Simulation summary

compound	system	functional	remark	reaction energy before product desorption, relative to the separated reactants [eV]
bare Mo(110)	reaction MoCl5 → MoCl4* + Cl* at a full inhibitor layer of bis(dimethylamino)dimethylsilane (bound by SiMe2(NMe2)2 → SiC6H17N2* + ½ H2; 2.0 per nm²), 1.54 nm² cell	optB88-vdW//r2SCAN+rVV10	not checked against measurements; other bonds change too; the inhibitors move aside, over an unknown barrier	-6.00
bare ruthenium(0001)	reaction Hf(NEtMe)4 → Hf(NEtMe)3* + NEtMe* (Hf(NEtMe)4 = tetrakis(ethylmethylamido)hafnium) at a full inhibitor layer of bis(dimethylamino)dimethylsilane (bound by SiMe2(NMe2)2 → SiC6H17N2* + ½ H2; 1.9 per nm²), less one molecule per cell,, in-plane cell area 1.57 nm²	r2SCAN+rVV10	not checked against measurements	-0.94